Simulation summary

rev-vdW-DF2 run on MoCp(CO)(NO) adsorbed on Mo(111) finished: d_C–O of the adsorbed species = 1.34 Å, d_Mo–N of the adsorbed species = 2.00 Å, d_N–O of the adsorbed species = 1.39 Å
PBE0-D3(BJ)//ωB97X-D3(BJ) run on gas-phase ion-pair formation e⁻ + Ir(allyl)2 → Ir(allyl)⁺ + allyl⁻ + e⁻ (remark: not checked against measurements) finished: 0 K thermochemical limit for the reaction = 10.17 eV
r2SCAN with semicore states run on a-InGaZnO₄ obtained at a quenching rate of 270 K ps⁻¹, O atom (bonded to 1 In, 1 Ga and 2 Zn at 1.83 to 2.18 Å), defect-free, quenched sample 2 (remark: such values missed their lab check; a learned potential made the glass) finished: ¹⁷O quadrupole coupling C_Q (eQV_zz/h) = 2.88 MHz
RPBE//rev-vdW-DF2 run on Al(CH₃)₃ on Al/Ni-terminated NiAl(110) with preadsorbed Cp (3.7 nm⁻²), 1.64 nm² cell (remark: the same calculation in rev-vdW-DF2 missed its lab check on clean surfaces; it may split as it lands) finished: binding energy to the surface (negative if bound) = 0.13 eV
rev-vdW-DF2 run on B–N bond cleavage in adsorbed BN, leaving B* and N*, on RuAl(100) with Al termination finished: breaking B-N bond distance at the TS = 2.31 Å, magnitude of the TS imaginary frequency with the slab atoms held fixed = 245 1/cm, transition-state net Bader charge of the adsorbate = -3.05 e, ΔZPE‡ (forward) = -0.04 eV
HSE06-D3(BJ)//r2SCAN+rVV10 run on otherwise hydrogen-terminated Si(110) surface, reaction Si3H8(g) → SiH(SiH3)2* + H* (dissociative adsorption) at two bonded surface atoms (bare Si and bare Si), 1.25 nm² cell (remark: not checked against measurements) finished: adsorption energy prior to reaction, negative for binding = -0.84 eV, E_rxn (product vs. separated reactants) = -2.77 eV
scalar-relativistic r2SCAN run on two-atom system of uncharged H and Ba in free space, lowest electronic state found, classical scattering by the repulsive part of the potential, by centre-of-mass energy (remark: not checked against measurements) finished: diffusion cross section at 100 eV = 1.40 Å², diffusion cross section at 300 eV = 0.628 Å², diffusion cross section at 1000 eV = 0.224 Å², diffusion cross section at 3000 eV = 0.0728 Å²
r2SCAN+rVV10 run on clean Ru(0001) surface, Br atom (bonded to 3 Ru of the surface; one of 3 alike) of reacted SiBr4 (split into BrSi (on Ru) and 3 × Br (on Ru)), coverage 0.99 per nm² (remark: other products may be lower) finished: min. Br-Ru bond length (to surface) = 2.58 Å, max. Br-Ru bond length (adsorbate-substrate) = 2.60 Å, height relative to the topmost heavy atom of the surface before adsorption = 2.1 Å
transition-state theory on HSE06-D3(BJ)//r2SCAN+rVV10 run on SiO₂(101) surface (α-cristobalite) bearing 4.9 OH/nm² as single silanols, reaction O-H* + Hf(MeCp)2Me(OMe) → O-Hf(MeCp)Me(OMe)* + MeCpH (first ligand exchange), 1.63 nm² cell (remark: r2SCAN+rVV10 missed its lab check on barriers) finished: log10[k(100 °C)/s⁻¹], starting from the adsorbed state = -3.4, log10[k(200 °C)/s⁻¹], starting from the adsorbed state = 0.0, log10[k(300 °C)/s⁻¹], starting from the adsorbed state = 2.2, log10[k(400 °C)/s⁻¹], starting from the adsorbed state = 3.7
HSE run on a Si dangling bond (backed by two Si and one O) with added Cl near the interface of Al2O3 on Si(001), 0.6 Å into the Si from interface 2, the lower (001) face of Si against Al2O3 (remark: one site in one model; shallow levels aren't counted; a lower structure may be missing) finished: Fermi-level-independent charge state within the band gap of Si = 0.00 e
ωB97M-V without VV10//ωB97X-D3(BJ) run on gaseous AlMe3(SMe2), name: (dimethyl sulfide)trimethylaluminium finished: permanent dipole moment (PDM) = 4.26 D
GGA-PBEsol run on magnesium and silicon co-doped GaN, hexagonal BN-like polymorph with planarity enforced, 12.5% and 12.5% of cation sites respectively, stress-free, one quasi-random Ga36Mg6Si6N48 cell (remark: not checked against measurements) finished: energy difference from the wurtzite phase, E − E_wurtzite = 396.1 meV per formula unit
r2SCAN+rVV10 run on Si₃N₄(0001) (β phase, starting termination 6.0 F/nm² and 6.0 NH/nm², then N → 3 F at 1.3 sites/nm²), 1.50 nm² cell (remark: a rebuilt layer, which a real surface needn't reach) finished: E_VBM − E_vac for the upper half of the slab = -6.70 eV, vacuum-referenced CBM projected on the upper half of the slab = -1.25 eV
HSE run on Ge_Ga in free-standing monolayer GaTe finished: favoured charge state q for EF in the middle of the gap = 1 e, maximum stable charge state = 1 e, minimum stable charge state = -1 e
scalar-relativistic CCSD(T) run on two-atom system of uncharged Co and Nb in free space, lowest electronic state found, spin-unrestricted (remark: less sure, as one determinant describes the pair poorly; unlike r2SCAN's) finished: net number of unpaired electrons at 1.2 Å = 2, net number of unpaired electrons at 1.8 Å = 0.00
r2SCAN with semicore states run on amorphous indium gallium zinc oxide with an atomic ratio of In:Ga:Zn = 2:2:1, O atom (bonded to 1 In, 2 Ga and 1 Zn at 1.92 to 2.48 Å), defect-free, quenched sample 7 (remark: such values missed their lab check; a learned potential made the glass) finished: ¹⁷O quadrupole coupling C_Q (eQV_zz/h) = -2.38 MHz